{"compound": "Mg2Cu3P", "space_group": "P63/mmc", "system": "Cd substituting for Mg, 1 in 12", "method": "DFT-r2SCAN", "lattice constant a [Å]": 4.992, "unit-cell edge length c [Å]": 7.730, "mean dopant-site bond length (CN = 16) [Å]": 2.927, "per-atom volume change ΔV/V_0 [%]": 0.536}
{"compound": "orthorhombic RuB2(100) slab", "system": "18.5 Å film", "method": "GAM", "work function Φ [eV]": 4.89}